r2SCAN on HSE06 geometries run on MgO [Fm-3m], Ti on Mg's site next to a vacancy of O, charge -1, spin 3/2, about C4v symmetry finished: integrated spin density summed over all Mg sites = 0.45 electrons, integrated spin density summed over all O sites = 0.39 electrons, integrated spin density summed over all Ti sites = 2.17 electrons